Simulation summary

wurtzite gallium nitride in #186, V_Ga center, charge -2, spin 1/2, about Cs symmetry, nucleus: Ga with 4 N at 1.85 to 1.98 Å, 3.86 Å from the atom with the most spin, mean of 2 alike | HSE06 (remark: the isotropic part lacks core polarization) | isotropic ⁶⁹Ga hyperfine coupling a: -4.45 MHz | axial ⁶⁹Ga hyperfine coupling b (A∥ = a + 2b): 0.29 MHz